## MgCd$_3$Te$_4$ (P$\bar{4}$3m), substitutional copper impurity at the cadmium site, sublattice concentration 1/12
HSE results
remark: doubtful
total spin magnetic moment of the cell: 1 Bohr magnetons
maximum spin magnetic moment on a single atom: 0.211 Bohr magnetons

## PdAu$_6$Cu (P4/mmm), neutral interstitial copper, relative to the pure elements, supercell of 32 atoms
r2SCAN+rVV10 results
defect formation enthalpy ΔH$_f$: 2.27 eV